First-principles data

Task: estimate the rVV10 result for a Cl-for-F substitution (Cl_F) (next to 1 Au) in copper gold fluoride CuAuF5 in C2/c (site fraction 1/20).
Answer: M_tot per cell 4 μB and largest atomic spin magnetic moment 0.704 μB

Q: What does r2SCAN+SOC give for a neutral W vacancy defect (Vac_W) (site 1 of 2) in tantalum tungsten molybdenum silicide Ta2W2MoSi10 in Fmm2 (45-site supercell, all Δμ = 0 relative to the elemental phases) (remark: doubtful: it includes the strain energy of another functional's geometry)?
A: The formation enthalpy is 4.1 eV.

Q: What does hybrid DFT (HSE06) give for the (100) surface of rubidium copper gold chloride Rb2CuAuCl6 in I4/mmm (thickness t = 7.0 Å)?
A: The surface energy is 0.1 J m-2.

Q: What does rMS-RPBEl give for intermetallic Zr3RuRh2 in P-3m1?
A: The average DOS within approximately ±0.2 eV of the Fermi level is 0.884 states/eV per atom.

Q: What does DFT (r2SCAN) give for intermetallic SrNiSn2Pb in Imm2?
A: The formation energy from the elements is -0.4 eV atom⁻¹.

Task: estimate the DFT (PBEsol) result for a Ni-for-Ag substitution (Ni_Ag) in intermetallic LaYAgZn in F-43m (site fraction 1/8).
Answer: average DOS within approximately ±0.4 eV of the Fermi level 0.981 states/eV per atom

Task: estimate the DFT (r2SCAN) result for the titanium tantalum vanadium nitride Ti4Ta3VN4 in I4mm.
Answer: crystallographic density Dx 9.387 g cm⁻³, average nearest-neighbor distance 2.077 Å, a-axis lattice constant 4.168 Å, lattice constant c 17.13 Å, average nearest-neighbor distance for vanadium atoms 1.980 Å and average nearest-neighbor distance for tantalum atoms 2.123 Å

Q: What does r2SCAN50 give for the indium gallium arsenide In5Ga3As8 in Pm?
A: The computed largest energy gap near the Fermi level is 2.633 eV and the computed energy separation between the highest filled and lowest empty states is 2.633 eV.